Calculated properties

PBEsol gives Si2CO6 (space group C222) an E_form of -2.2 eV/atom. r2SCAN predicts that Co9AgCu2 (space group P-1) has a net magnetization of 1.4 Bohr magnetons per atom.